First-principles data

Crystal; Space group; Case; Theory; Remark; Formation energy [eV]
monoclinic Si₂GeO₆; C2; neutral vacancy on the O sublattice (site 2 of 3), pure-element reservoirs, 36-atom supercell; MACE-MPA-0 (machine-learned potential); -; 5.93
rhombohedral MgZnO₂; R-3m; neutral H interstitial, pure-element reservoirs, 28-atom supercell; DFT-LDA; doubtful: it includes the strain energy of another functional's geometry; 2.41
cubic CsK₃Cl₄; Pm-3m; neutral vacancy on the K sublattice, pure-element reservoirs, 32-atom supercell; GGA-PBE; -; 4.83
rhombohedral HfZrCN; R3m; neutral vacancy on the C sublattice, pure-element reservoirs, 28-atom supercell; r²SCAN; -; 2.26
In4AlAs2Sb3; Cm; neutral Al interstitial, 30-atom cell, from the pure elements; GGA-PBE; doubtful: it includes the strain energy of another functional's geometry; 1.85
ScGaN2; R-3m; neutral N vacancy, 28-atom cell, from the pure elements; GGA-PBE; doubtful: it includes the strain energy of another functional's geometry; 3.60
monoclinic GaAlN₂; Cm; neutral antisite Ga on the Al sublattice (site 1 of 3), pure-element reservoirs, 24-atom supercell; GGA-PBE; doubtful: it includes the strain energy of another functional's geometry; 2.09
monoclinic HfZrO₄; Pc; neutral antisite Hf on the Zr sublattice, pure-element reservoirs, 24-atom supercell; MACE-MPA-0+D3(BJ) (machine-learned potential); -; -0.62
monoclinic SnGeSi₆O₁₆; C2; neutral vacancy on the O sublattice (site 3 of 8), pure-element reservoirs, 24-atom supercell; r²SCAN; -; 4.06
fcc Ir; -; neutral N interstitial, pure-element reservoirs, 27-atom supercell; PET-OMat-S (machine-learned potential); -; 3.07
monoclinic TiMoAl₆; C2/m; neutral N interstitial, pure-element reservoirs, 24-atom supercell; r²SCAN; -; 0.17
tetragonal HfZrN₂; I4₁/amd; neutral vacancy on the Zr sublattice, pure-element reservoirs, 32-atom supercell; GGA-PBE; -; 2.37
WSSe; R3m; neutral S vacancy, 36-atom cell, from the pure elements; PET-OMat-S+D3(BJ) (machine-learned potential); -; 3.71
trigonal InGa₃S₄; P3m1; neutral vacancy on the S sublattice (site 3 of 4), pure-element reservoirs, 32-atom supercell; PBE+rVV10L; doubtful: it includes the strain energy of another functional's geometry; 3.00
Ge2Si3C3Sn2; P3m1; neutral Li interstitial, 30-atom cell, from the pure elements; GGA-PBEsol; -; 0.51
orthorhombic Sn₂GeSiO₈; Cmm2; neutral vacancy on the Sn sublattice (site 1 of 2), pure-element reservoirs, 24-atom supercell; MACE-MPA-0 (machine-learned potential); -; 10.41
rhombohedral TaNbC₂; R-3m; neutral antisite Ta on the Nb sublattice, pure-element reservoirs, 28-atom supercell; r²SCAN; -; -0.10
rhombohedral Li₄PtPdGa₂; R3m; neutral antisite Ga on the Pt sublattice, pure-element reservoirs, 32-atom supercell; GGA-PBE; -; 1.25
hexagonal LaPd₅; P6/mmm; neutral vacancy on the Pd sublattice (8-fold site), 36-atom cell, Pd-rich growth conditions; rev-vdW-DF2; doubtful: it includes the strain energy of another functional's geometry; 1.20
2H-SiC; P63mc; neutral Li interstitial, 36-atom cell, Si-rich; GGA-PBE; -; 3.25
trigonal Sn₂Ge₃Si₃; P3m1; neutral vacancy on the Si sublattice (site 1 of 3), pure-element reservoirs, 32-atom supercell; GGA-PBEsol; -; 2.05
orthorhombic TiGeO₄; Cmmm; neutral vacancy on the O sublattice (next to 1 Ge and 2 Ti), pure-element reservoirs, 24-atom supercell; SevenNet-l3i5 (machine-learned potential); -; 4.32
orthorhombic Ga₃AlP₄; Pmm2; neutral antisite Al on the Ga sublattice (site 2 of 2), pure-element reservoirs, 32-atom supercell; DFT-LDA; doubtful: it includes the strain energy of another functional's geometry; -0.40
theta-Al₂Cu; -; neutral vacancy on the Cu sublattice, 24-atom cell, Cu-rich growth conditions; GGA-PBEsol; -; 1.13